Calculated properties

With harmonic transition-state theory on RPBE//rev-vdW-DF2, we obtain for the reaction SiH2I2* → SiHI2* + H* on Ni/Si-terminated NiSi(010) (axes b < a < c) a log10(k1/s⁻¹), forward step, T = 200 °C of 12.6, a log10(k1/s⁻¹), forward step, T = 300 °C of 12.7, a log10(k1/s⁻¹), forward step, T = 400 °C of 12.8 and a log10 of the reaction probability per incident gas molecule at 300 °C of -2.7.
With r²SCAN on HSE06 geometries, we obtain for the P_Si–F_i pair in α-quartz SiO2 (space group P3_221, trigonal) (charge +1, spin 1/2, about C1 symmetry, nucleus: Si with 4 O at 1.59 to 1.68 Å, 1.68 Å from the atom with the most spin) (remark: HSE06, which gave the structure, may spread the hole too far; the isotropic part lacks core polarization) a Si-29 contact hyperfine constant of 25.1 MHz and an anisotropic ²⁹Si hyperfine constant b (A∥ = a + 2b) of -0.83 MHz.